Calculated properties

wurtzite-phase AlN(0001) film with top and bottom RuAl(110) electrodes shorted together, 8 cation planes thick, CsCl-type RuAl strained to fit the film, abrupt single-domain model, polarized from bottom to top, with one N moved from the film's outermost layer into the electrode at the top interface, one per 83 Å², neutral cell, planes counted from the interface that the polarization points away from; r2SCAN+rVV10 (remark: not checked against measurements; the electrode is strained by up to 6.2%; an electrode reconstructed); mean cation Bader charge in cation plane 7 2.39 e; mean cation Bader charge in cation plane 8 2.11 e